First-principles data

hydroxylated β-Ga2O3(010), with 5.8 terminal OH and 5.8 bridging OH per nm², Cl atom (in Cl3Ti; bonded to Ti; accepting an H bond from O) of the adsorbed product of the step O-H* + TiCl4 → O-TiCl3* + HCl, coverage 0.73 per nm² by PBEsol ΔSCF on r2SCAN+rVV10 geometries (remark: its lab check passed, but had no case like this; the product may have lower forms) -> core-level Cl 2p3/2 binding energy (from the vacuum level of the adsorbate-free surface, calibrated to one measured line) 203.93 eV
amorphous In-Ga-O with In:Ga = 1:5, O atom (bonded to 1 In and 2 Ga; 2.26 Å from the defect) at an O vacancy holding one H (charge +1; as H on metal; the missing O was bonded to 3 Ga; nearest metals Ga at 1.5 Å, Ga at 1.9 Å, Ga at 3.4 Å, Ga at 3.6 Å and Ga at 3.6 Å) by HSE06 on r2SCAN geometries (remark: such values missed their lab check; a learned potential made the glass; includes a lasting rearrangement of the glass) -> quadrupole coupling C_Q of ¹⁷O 6.05 MHz